Simulation summary

polar orthorhombic (Pca21) ZrO<sub>2</sub> with La on 12.5% of the cation sites and Nb on 12.5% of the cation sites (fully relaxed, single Zr<sub>24</sub>La<sub>4</sub>Nb<sub>4</sub>O<sub>64</sub> SQS) was studied in r²SCAN+rVV10 (remark: the polar phase is strongly distorted; the cell is held, and may deform if free), where its average transverse effective charge Z*<sub>T</sub> of La equals 4.32 e, its average transverse effective charge Z*<sub>T</sub> of Zr equals 5.44 e, its average transverse effective charge Z*<sub>T</sub> of Nb equals 6.24 e and its average transverse effective charge Z*<sub>T</sub> of O equals -2.70 e.